amorphous SiO₂ with surface densities of 2.1 OSi(CH3)3 and 2.1 OH per nm², C atom (in C7H6O; bonded to H and 2 C; one of 5 alike) of reacted benzaldehyde (turned into C8H9O (with CH3 from the slab, on Si)), surface concentration Γ = 0.69 nm⁻² by r2SCAN ΔSCF on r2SCAN+rVV10 geometries (remark: not checked against measurements; one small patch, and a learned potential made the glass; the surface is metastable, as it has a lower form; other products may be lower) → core-level C 1s binding-energy shift (relative to C bonded to H and 2 C in gaseous benzaldehyde, a mean over 5 such atoms) -1.48 eV, initial-state part of the C 1s shift (relative to C bonded to H and 2 C in gaseous benzaldehyde, a mean over 5 such atoms) -0.79 eV, final-state (screening) part of the C 1s shift (relative to C bonded to H and 2 C in gaseous benzaldehyde, a mean over 5 such atoms) -0.69 eV
fluorinated monoclinic HfO2(001), with 7.6 bridging F per nm², C atom (bonded to 2 H and C, and to Hf of the surface) of intact adsorbed C2H4, coverage 0.95 per nm² by HSE06 ΔSCF on r2SCAN+rVV10 geometries (remark: not checked against measurements; one of several forms of this termination; the surface is metastable, as it has a lower form) → C 1s binding energy shift relative to C bonded to 2 H and C in gas-phase C₂H₄ -0.22 eV
hydroxyl-covered (0001) face of alpha-Al₂O₃ bearing 15.3 bridged OH groups per square nanometre, C atom (in a molecule with no bond to the surface; bonded to 3 H and Si; one of 3 alike) of intact adsorbed trimethyl(pyrrolidino)silane, surface concentration Γ = 0.73 nm⁻² by PBEsol ΔSCF on r2SCAN+rVV10 geometries (remark: not checked against measurements) → core-level C 1s binding-energy shift (relative to C bonded to 3 H and Si in gaseous SiMe3(NC4H8)) -0.83 eV